Q: What does HSE06 on r²SCAN geometries give for an In atom (bonded to 5 O at 2.00 to 2.35 Å) in amorphous 2:3:1 indium-gallium-zinc oxide (defect-free, quenched sample 4) (remark: such values missed their lab check, which had only other elements; a learned potential made the glass)?
A: The C_Q (e²qQ/h) of ¹¹⁵In is -312 MHz.

Q: What does DFT-r2SCAN give for an In atom (bonded to 6 O; 2.94 Å from the defect) at an O vacancy (charge 0; the missing O was bonded to 2 In and 1 Ga; nearest metals In at 1.4 Å, Ga at 1.8 Å, In at 2.9 Å, In at 3.3 Å and Zn at 3.5 Å) in amorphous In-Ga-Zn oxide (In:Ga:Zn = 3:1:1) (remark: such values missed their lab check, which had only other elements; a learned potential made the glass; includes a lasting rearrangement of the glass)?
A: The C_Q (e²qQ/h) of ¹¹⁵In is 187 MHz and the ηQ is 0.47.

Q: What does DFT-r2SCAN give for an In atom (bonded to 6 O; 3.63 Å from the defect) at an O vacancy (charge +2; the missing O was bonded to 2 In and 1 Zn; nearest metals Zn at 2.1 Å, In at 2.5 Å, In at 2.5 Å, Zn at 2.6 Å and In at 3.4 Å) in In-Zn-O in the amorphous phase (In:Zn at. ratio 5:1) (remark: such values missed their lab check, which had only other elements; a learned potential made the glass; the sign means little, as η is near 1)?
A: The C_Q (e²qQ/h) of ¹¹⁵In is 134 MHz and the ηQ is 1.

Task: estimate the HSE06 on r²SCAN geometries result for an In atom (bonded to 6 O; 3.46 Å from the defect) at an O vacancy (charge +2; the missing O was bonded to 4 In; nearest metals In at 2.1 Å, In at 2.1 Å, In at 2.6 Å, In at 3.0 Å and In at 3.5 Å) in amorphous In2O3 (remark: such values missed their lab check, which had only other elements; a learned potential made the glass).
Answer: C_Q (e²qQ/h) of ¹¹⁵In 345 MHz